Calculated properties

Cu3 P2 Y1(11-20) surface (P-3m1, trigonal), 3.9 Å film by DFT-LDA → electron affinity 4.4 eV
Al2 C1 Ta3 (P4132, cubic), Ga on the Al site (Ga(Al)), 1 in 8 by PET-OMat-S (machine-learned potential) → substitution energy 0.2 eV
Bi3 O2 Sr7 (I4/mmm, tetragonal) by rev-vdW-DF2 → density of states within about 0.4 eV of the Fermi level 0.388 states/eV per atom
Mo7 Nb1 (P4/mmm, tetragonal) by r2SCAN meta-GGA → lattice constant a 4.477 Å, lattice constant c 6.337 Å
Ti6CuGa2 (P-62m), Mg substituting for Ti (12-fold site), 1 in 18 by DFT (PBEsol) → substitution energy 0.4 eV
RbTlLiMnH6 (P3m1) by rev-vdW-DF2 → density of states within about 0.4 eV of the Fermi level 0.261 states/eV per atom, spin polarisation near the Fermi level -98.30 %, largest spin moment on one atom 2.051 μB
NaAcPb2SeS3 (Imm2) by TASK → mean electron mass 0.29 electron masses
B2 Ni1 Rh3(100) surface (C2/m, monoclinic), 10.9 Å film by r2SCAN meta-GGA → work function 4.8 eV
Ti4Si3Ge (P2/m), neutral Si vacancy (site 3 of 3), 32-atom cell, from the pure elements by r2SCAN+D3(BJ)-ATM → defect formation energy 2.3 eV
Cl2 Hg1 Sb2 Se2 (C2/m, monoclinic) by DFT-LDA (remark: doubtful: it includes the strain energy of another functional's geometry) → energy of formation -0.5 eV per atom
Ga5AlN5As (Cm), neutral N vacancy (site 2 of 5), 36-atom cell, from the pure elements by DFT (PBEsol) → defect formation energy 3.1 eV
15R-ZnS, Sb on the Zn site (Sb(Zn)) (site 2 of 5), 5% Sb by r2SCAN meta-GGA → lattice constant a 3.820 Å, lattice constant c 47.66 Å, mean distance from the doped site to its 4 nearest neighbours 2.694 Å, change in volume per atom 2.521 %